formula & symmetry & theory & heat of formation [eV/atom] & observed \\
\hline
BaO2 & I41/amd & DFT (PBE) & -1.0 & BaO2 (I4/mmm): formation enthalpy = -151.9 kcal/mol (single crystal, 298 K) \\
protoenstatite (magnesium metasilicate) & - & DFT-LDA & -3.2 & formation enthalpy = -3086.2 kJ/mol for Mg2Si2O6 (protoenstatite, 298 K) \\
PbSiAs$_{2}$ & No. 160 & DFT (PBEsol) & 0.3 & - \\
ordered InP$_{0.25}$As$_{0.5}$Sb$_{0.25}$ & No. 8 & DFT (r2SCAN) & -0.3 & - \\